DFT results

Q: What does r2SCAN+rVV10 give for Li8 N6 O20 [C2/c]?
A: The ρ_calc is 2.43 g/cm³, the energy relative to competing phases is 19 meV/atom and the cohesive energy is 4.01 eV/atom.

Q: What does DFT (r2SCAN) give for ordered Mg₀.₅Cd₀.₅P₂ [Pc]?
A: The enthalpy of formation is -0.34 eV/atom.

Q: What does r2SCAN+U+rVV10 give for Cu2MgO3 [Pmmn]?
A: The enthalpy of formation is -1.55 eV/atom.

Q: What does DFT (r2SCAN) give for the (010) surface of KNbO2F2 [Pbcm]?
A: The ionization energy is 4.98 eV.

Task: estimate the r2SCAN+U+rVV10 result for 3R-copper indium oxide.
Answer: total magnetic moment per atom 0.00 μ_B/atom

Q: What does DFT (r2SCAN) give for Dy2 O2 Se1 [P-3m1]?
A: The ρ_calc is 8.42 g/cm³ and the energy relative to competing phases is -98 meV/atom.

Q: What does DFT (r2SCAN) give for vanadium pentoxide [P4/n] (temperature: 900, carriers: electrons, doping: 19)?
A: The electron drift mobility along the second-best axis at T = 900 K from AMSET is 4 cm² V⁻¹ s⁻¹, the relative contribution of polar optical phonons to electron scattering in the pure crystal at 900 K is 98 %, the electron POP scattering rate at 900 K (undoped crystal) is 364.5 per ps, the electron mobility at n = 10¹⁹ cm⁻³ and 900 K (AMSET) is 3 cm² V⁻¹ s⁻¹, the electron conductivity σ_n at 900 K (10¹⁹ electrons/cm³, AMSET) is 4 S/cm and the peak n-type thermoelectric power factor S²σ at 900 K along the most favorable axis, from AMSET is 7.8 μW/(cm K²).

Task: estimate the DFT (LDA) result for the (12-31) surface of HgInPb3Bi [P-6].
Answer: surface formation energy 0.47 J m-2

Q: What does hybrid DFT (HSE06) give for sodium hydride [P6₃/mmc]?
A: The theoretical smallest direct band-gap energy E_g,dir is 5.56 eV.

Task: estimate the hybrid DFT (HSE06) result for Mo2SiSe2S4 [P21/c].
Answer: theoretical energy gap 1.74 eV

Q: What does phonons alone in r2SCAN, at 300 K give for C14 WBe₂ [P6₃/mmc]?
A: The r2SCAN electron mean free path at 300 K is 6.4 nm.

Task: estimate the DFT (r2SCAN) result for As4 Pd4 Tb3 [Immm].
Answer: electron-phonon resistivity at 300 K 81.5 μΩ cm

Task: estimate the r2SCAN, for the best-conducting or the mean polarisation result for Ga [P42/mnm].
Answer: energy of the first plasmon for the polarisation of highest conductivity or averaged over polarisations 12.78 eV

Task: estimate the r2SCAN+DMFT at 600 K with J = 0.7 eV and a fixed double counting result for Fe15 Si9 Ta4 Ti4 [F-43m] (j: 0.7, double counting: fixed, bands: r2scan, kelvin: 600).
Answer: sensitivity of the electrical resistivity to a factor-of-ten decrease in the assumed scattering rate 16 % and κ_el (DMFT, PM phase, T = 600 K) 3.5 W/mK

Task: estimate the Meep, on r2SCAN with the gap of HSE06 result for Na2YScSe4 [R-3m].
Answer: polarization contrast ratio of the wire grid at a wavelength of 193 nm 34.4 dB and wire grid polariser transmission at 193 nm 26 %

Q: What does r2SCAN+U, harmonic give for Cd1 Mn1 O2 [R-3m] (element: O)?
A: The average phonon frequency of O (r2SCAN+U) is 329 1/cm and the ⟨F⟩_O (r2SCAN+U) is 109 N/m.